Computed values

Crystal; Case; Functional; Remark; Result
aminated monoclinic HfO2(001), with 3.8 bridging NH2 and 3.8 bridging OH per nm², then modified (added HF: 5.7 per nm²); recoil ejection of NH3 from the surface, kick to the intact NH3 along the outward normal, no covalent anchoring, N sitting 0.73 Å lower than the highest atom, cell area 1.06 nm², 0 K; r2SCAN; not checked against measurements; rigid separation energy of neutral NH3 from the surface (no atoms relaxed) 0.70 eV
hydroxylated α-cristobalite SiO2(101) with 4.9 single silanols per nm²; etch step (*O)3Si(OH) + HF(g) + HF(g) → (*O)3SiF + HF(g) + H2O(g) (HF replacing OH, with a second HF as the proton's relay), 1.63 nm² supercell; transition-state theory on rev-vdW-DF2//r2SCAN+rVV10; "r2SCAN+rVV10 missed its lab check on barriers; the products lie above the transition state"; "log10 of the unimolecular rate constant in s⁻¹ at 25 °C, adsorbed state to transition state -3.0; log10 of the unimolecular rate constant in s⁻¹ at 250 °C, adsorbed state to transition state 3.3; log10 of the unimolecular rate constant in s⁻¹ at 600 °C, adsorbed state to transition state 6.6"